| Compound | Space group | System | Functional | Remark | Result |
|---|---|---|---|---|---|
| C16H11ClO | P1 | - | PBEsol+D3 | - | calculated smallest valence-to-conduction band gap at the same k-point 2.160 eV |
| ScO2 | C2/m | (001) plane strained biaxially by -2.4% | HSE06 | - | calculated smallest valence-to-conduction band gap at the same k-point 5.338 eV; mean in-plane stress (negative in compression) -8.694 GPa |
| MgIn2S4 | P6_3mc | +1% strain applied along the [1-100] axis | r2SCAN+D3(BJ) | - | calculated smallest valence-to-conduction band gap at the same k-point 0.989 eV |
| Zr4Ru8SnGe3 | Pm-3m | - | HSE06 | - | calculated smallest valence-to-conduction band gap at the same k-point 0.620 eV |
| Hf2ZrSnS8 | P1 | under 1 GPa | evGW@r2SCAN | - | calculated smallest valence-to-conduction band gap at the same k-point 1.890 eV |
| GaAl2PAs2 | Imm2 | -3% biaxial strain parallel to (100), zero out-of-plane strain | PBE0@PBE | - | calculated smallest valence-to-conduction band gap at the same k-point 3.001 eV |
| Ga4AlBAs6 | P3m1 | - | HSE06 | - | calculated smallest valence-to-conduction band gap at the same k-point 0.716 eV; hole eff. mass (directional harmonic avg.) 0.166 mₑ |
| Po | P3_221 | - | HSE06 | doubtful | calculated smallest valence-to-conduction band gap at the same k-point 0.697 eV |